DFT (LDA) predicts that triclinic Si₂GeN₄ in P1 has an average distance between Si and its 4 nearest neighbours of 1.731 Å.

DFT-PBEsol gives SnSiO4 in C2 an average distance between Si and its 4 nearest neighbours of 1.623 Å.

DFT-PBEsol gives monoclinic ordered Si₀.₅Ge₂.₅N₄ in Pm an average distance between Si and its 4 nearest neighbours of 1.763 Å and an average distance between Ge and its 4 nearest neighbours of 1.835 Å.

DFT-r2SCAN predicts that monoclinic Ge₉SnSi₂ in Cm has an average distance between Si and its 4 nearest neighbours of 2.426 Å and an average distance between Sn and its 4 nearest neighbours of 2.585 Å.

DFT-PBEsol gives monoclinic ScLuSi₂O₇ in C2 an average distance between Si and its 4 nearest neighbours of 1.636 Å.

DFT-PBE gives monoclinic Na₄SiGeO₆ in Cm an average distance between Si and its 4 nearest neighbours of 1.660 Å and an average distance between Ge and its 4 nearest neighbours of 1.786 Å.